First-principles data

According to rev-vdW-DF2, BH3 on the (110) surface of molybdenum precovered with 4.5 N(CH3)2 species per nm² (surface cell area 1.12 nm²) (remark: the layer rearranges into a higher form than its reference, and a lower one may exist) has a shortest bond from adsorbate B to surface Mo of 2.22 Å, a shortest bond from adsorbate H to surface Mo of 1.93 Å and a longest B-H bond length within the adsorbate of 1.30 Å.